Simulation summary

At the DFT-PBE level, Mg₂ZnO₃ [C2/m] (biaxially strained by -1% in the (010) plane) shows a mean electron effective mass of 0.29 m_e.